Computed values

r2SCAN gives neutral antisite In on the Rh sublattice in YRhPdIn in F-43m, #216 (32-atom cell) a density of electronic states g(E) within roughly 0.4 eV on either side of the Fermi level of 0.529 states/eV per atom.